Simulation summary

Task: estimate the r²SCAN result for W substituting for Al at the coincidence interface of RuAl(110) with Ti-terminated TiN(111) (one solute atom per 1.64 nm², matched at 13:21 surface cells, rotated by 11.3°, TiN strained by 1.7% and -1.2%) (remark: not checked against measurements; an idealized interface, with no sites tried inside the TiN; the conductor would break within itself first).
Answer: substitutional-solute segregation energy to the RuAl fracture surface from bulk RuAl (negative for favorable segregation) -0.11 eV

Q: What does harmonic transition-state theory on r²SCAN+rVV10//rev-vdW-DF2 give for the step 1,5-COD* → cyclo[CCH2CH2CHCHCH2CH2CH]* + H* at Rh(100) (cod: 1,5-cyclooctadiene) (remark: the same calculation in rev-vdW-DF2 missed its lab check on barriers)?
A: The 200 °C forward rate constant, log10(k/s⁻¹) is 11.7, the 300 °C forward rate constant, log10(k/s⁻¹) is 11.9, the 400 °C forward rate constant, log10(k/s⁻¹) is 12.0, the log10 kb (s⁻¹ per site, unit coverages) at 300 °C is 6.1 and the log10 of the fraction of gas-phase collisions with the surface that lead to reaction at 300 °C is 0.0.

Q: What does HISS give for an N DB with two Si back bonds near the Si3N4/Al0.25Ga0.75N interfaces on the polar faces (2.7 Å into the amorphous Si3N4 from interface 1, the metal face, (0001), of Al0.25Ga0.75N against Si3N4, total charge +1, reaction: among the atoms of N-H + H on an anion, a step that breaks Al-H, N-H and N-H and forms H-H and N-H) (remark: one path at one site in one model; not checked against measurements)?
A: The reaction energy ΔEr (EFS − EIS) is 0.09 eV.

Q: What does GGA-PBEsol give for the band of the Si-H stretch of SiH bonded to three Si (3 modes per cell) at the reacting site after the step Si-H* + Hf(OMe)4 → Si-Hf(OMe)3* + MeOH on H–Si(100)(2×1) with one Si–H bond per dimer atom (supercell cross-section 1.2 nm²) (remark: not checked against measurements; the product may have lower forms; rough, from few k-points)?
A: The IIR per cell (in-plane, x + y) is 81 km/mol.